Simulation summary

Crystal; Symmetry; Method; Result
BaMg5Ag2; Immm, #71; r2SCAN; "plasma frequency ωp 5.03 eV; square root of the mean-square Fermi velocity 6.31 ×10⁵ m/s; product of resistivity and mean free path 13.7 ×10⁻¹⁶ Ω m²; ħω_p,min 4.51 eV; maximum plasma energy ħω_p 5.72 eV; best-axis ρλ 10.4 ×10⁻¹⁶ Ω m²"
Nb14VRu; P4/mmm, #123; r2SCAN; "average Bader charge of Nb 0.08 e; average Bader charge of V 0.25 e; average Bader charge of Ru -1.44 e"
Zr2Ta4Ga3C3; C2/c, #15; r2SCAN; E_form -0.72 eV atom⁻¹
KLa2CuSe4; Cmcm, #63; r²SCAN+rVV10; "closest Cu–Se contact distance 2.46 Å; closest La–Se contact distance 2.92 Å; closest K–Se contact distance 3.31 Å"
Ti3SeCl7; P3, #143; r²SCAN+U+rVV10; electron mass m* in the basal (ab) plane 11 m₀
KTaSBr4; C2; r²SCAN+rVV10; "effective mass of electrons at an angle of 6° to the crystallographic c axis 0.58 m₀; mn* at 6° to the bc-plane normal 3.4 m₀; effective mass of electrons along the crystallographic b axis 6.1 m₀"
RbC3O3; C2/m; r2SCAN; "bulk modulus divided by modulus of rigidity 2.64; longitudinal sound velocity 3.60 km/s; transverse speed of sound 1.81 km/s; mean acoustic wave velocity 2.03 km/s; Debye characteristic temperature 251 K; lower limit of lattice thermal conductivity 0.69 W m⁻¹ K⁻¹"
CaY2BiO6; R3, #146; r2SCAN; maximum sphere-projected spin moment 0.18 μB
Cu2CdSiSe2S2; Fmm2, #42; r2SCAN; "electric field gradient Vzz at Cu 1.73 ×10²¹ V/m²; asymmetry parameter η of the Cu EFG tensor 0.36; Cu quadrupolar coupling magnitude 9.20 MHz; highest Cu NQR frequency 4.70 MHz; electric field gradient Vzz at Cd 7.15 ×10²¹ V/m²; asymmetry parameter η of the Cd EFG tensor 0.23"
Ba2Ag2AsP; P-6m2, #187; r²SCAN+rVV10; "modulus of rigidity (G) 35.6 GPa; Young's modulus of elasticity 88.1 GPa; Poisson's ratio ν 0.24; mass density 6.22 g cm⁻³; K 54.3 GPa; elastic anisotropy (universal index) 0.20"
CuHfF6; Fm-3m, #225; HSE06; calculated band gap 4.31 eV
Ti2Fe2Rh2InGa; P-4m2, #115; r2SCAN; "interband ε2 at 0.5 eV 58; interband ε2 at 0.75 eV 42; interband ε2 at 1 eV 36; interband ε2 at 1.25 eV 30; interband ε2 at 1.5 eV 23; interband ε2 at 2 eV 18"